Simulation summary

Ge4S2SeTe (Pm), 1/1 superlattice by PET-MAD-S 1.6 (machine-learned potential) (remark: doubtful: it relaxed to a cell whose proportions differ from the given one's by over 8%) → E_f -0.13 eV atom⁻¹